First-principles data

compound	system	theory	remark	result
an O vacancy with added 2 H near the interface of amorphous HfO2 on amorphous SiO2 (model 2)	0.3 Å into the amorphous HfO2 from interface 1	r²SCAN	one site in one model; includes a wider rearrangement of the stack; its depth differs with its charge; the same calculation in HSE06 missed its lab check	thermodynamic charge-state transition energy (+2/0) measured from the valence band top of amorphous HfO$_{2}$ 2.32 eV
H interstitial near the amorphous HfO$_{2}$/amorphous Al$_{2}$O$_{3}$ interface	depth of 1.0 Å in amorphous Al$_{2}$O$_{3}$ from interface 1, 1 O neighbor(s) in charge state +1, 1 Al and 1 Hf neighbor(s) in charge state -1	HISS	one site in one model; the same calculation in HSE06 missed its lab check	thermodynamic charge-state transition energy (+1/-1) measured from the valence band top of amorphous HfO$_{2}$ 4.33 eV